HfSSe, nanosheet by LDA -> calculated band gap 0.5 eV
orthorhombic zirconium titanium silicide (Zr3Ti5Si8) (space group Pmm2, #25), at 4 GPa by PBE -> mean atomic volume 16 Å³/atom